Computed values

## Pb7S4Se3 (space group P1, No. 1), As substitutional on Se (site 2 of 3), 1 of 6 replaced
DFT (PBEsol) results
unit-cell edge length a: 4.228 Å
cell parameter along the b axis: 4.228 Å
c lattice constant: 21.09 Å
mean dopant-site bond length (CN = 6): 2.992 Å
relative variation of the volume per atom: -0.832 %

## Ni-Co-Ru compound Ni2Co5Ru3 (space group Amm2, No. 38)
mTASK results
theoretical electronic band gap: 0.0 eV

## V-Cu compound V5Cu (space group Cmmm, No. 65), (0 1 0) face, 12.0 Å slab
DFT (PBEsol) results
surface formation energy: 3.1 J m⁻²

## CdHg2S3 (space group Cc), (010) surface, 18.6 Å film
r²SCAN+D3(BJ)+SOC results
remark: doubtful: it includes the strain energy of another functional's geometry
surface formation energy: 0.5 J m⁻²

## Sr-Rh-Zn-In compound SrRhZnIn (space group R3m, No. 160), (11-20) face, 6.6 Å slab
r²SCAN+D3(BJ) results
vacuum work function: 3.4 eV

## SrCuP (strontium copper phosphide) (space group P-6m2, No. 187), (11-20) face, 18.2 Å slab
r²SCAN+SOC results
remark: doubtful: it includes the strain energy of another functional's geometry
surface formation energy: 1.0 J m⁻²

## BaRh3Ge2 (barium rhodium germanide) (space group P6/mmm, No. 191), La substitutional on Ba, 1 of 6 replaced
DFT (PBEsol) results
electronic DOS in a window of about ±0.4 eV centered on the Fermi energy: 0.356 states/eV per atom

## Mn-Ni compound MnNi2, (001)-oriented film, approx. thickness: 11 Å, orientation: {100} (parent cubic basis)
DFT (r2SCAN) results
vacuum work function: 4.6 eV

## Cs2AuH5 (space group I4mm)
SevenNet-l3i5 (machine-learned potential) results
cell volume per atom: 23 Å3/atom

## (1 0 0) B2NP surface (space group Pmn2_1, No. 31), 12.9 Å slab
hybrid DFT (HSE06) results
EA: 3.6 eV

## CsSnSb (cesium tin antimonide) (space group P6_3mc, No. 186)
DFT (PBEsol) results
Debye temperature Θ_D from the average sound velocity: 152.9 K

## V-Cu compound VCu2 (space group P6/mmm, No. 191)
MACE-MPA-0 (machine-learned potential) results
remark: without LO-TO splitting
highest Γ-point phonon frequency: 249 1/cm

## AlNbO4 (aluminum niobium oxide) (space group I4_1md, No. 109)
SevenNet-0 (machine-learned potential) results
remark: without LO-TO splitting
highest Γ-point phonon frequency: 821 1/cm

## BaSr8MgLa2 (space group Imm2)
SevenNet-l3i5 (machine-learned potential) results
Γ-point frequency of the computational cell's topmost phonon branch: 108.5 1/cm
energy relative to the composition-weighted average of BaSr4La and Sr4MgLa in their Amm2 forms: 5.108 meV atom⁻¹

## Ca-Mg-Au compound CaMg2Au3 (space group P4/mmm, No. 123)
DFT (PBEsol) results
cell volume per atom: 19 Å3/atom

## VW2Cr3 (space group P4/mmm), (110) surface, 4.2 Å film
vdW-DF-cx results
vacuum work function: 4.5 eV

## CaLa3Te4 (calcium lanthanum telluride) (space group Cmmm, No. 65), neutral Ca self-interstitial, 32-atom host supercell
hybrid DFT (HSE06) results
electronic DOS in a window of about ±0.4 eV centered on the Fermi energy: 0.455 states/eV per atom

## Pt5Pd3 (space group R-3m), neutral Pd vacancy, 32-atom cell, Pd-rich
hybrid DFT (HSE06) results
remark: doubtful: it includes the strain energy of another functional's geometry
formation enthalpy: 0.8 eV

## L12 Co3V, Rh substitutional on Co, 1 of 24 replaced
hybrid DFT (HSE06) results
electronic DOS in a window of about ±0.4 eV centered on the Fermi energy: 0.354 states/eV per atom

## rock-salt InTe, Ru substitutional on In, 1 of 16 replaced
r²SCAN+SOC results
electronic DOS in a window of about ±0.4 eV centered on the Fermi energy: 0.392 states/eV per atom

## La-Ir-Pd compound La2IrPd (space group Amm2, No. 38), (0 1 0) face, 5.9 Å slab
DFT (PBEsol) results
electronic DOS in a window of about ±0.2 eV centered on the Fermi energy: 0.657 states/eV per atom

## PdAuAl4 (space group P4/mmm), (101) surface, 6.9 Å film
TM results
vacuum work function: 4.3 eV

## scheelite-type O4ScV, Li substitutional on vanadium, 1 of 10 replaced
DFT (PBEsol) results
cell spin magnetic moment: 4 μ_B
largest on-site spin moment: 0.617 μ_B

## Nb-Ni-Au compound Nb6NiAu (space group Pm-3, No. 200), neutral Ni-on-Nb antisite defect, 32-atom host supercell
GAM results
electronic DOS in a window of about ±0.4 eV centered on the Fermi energy: 1.149 states/eV per atom